Computed values

crystal & symmetry & system & method & remark & top optical phonon [cm⁻¹] \\
\hline
WPtCd & P4/nmm, tetragonal & -1.5% biaxial strain in the (001) plane & hybrid DFT (HSE06) & without LO-TO splitting & 229 \\